DFT results

diamond cubic Si [Fd-3m], N-Pt pair (N_Si–Pt_Si), charge 0, spin 1/2, about C1 symmetry, nucleus: Si with 4 Si at 2.35 to 2.38 Å, 3.81 Å from the atom with the most spin | DD-PBE0 on HSE06 geometries (remark: this charge is never the stable one) | Voronoi atomic spin population ρ: 0.039 electrons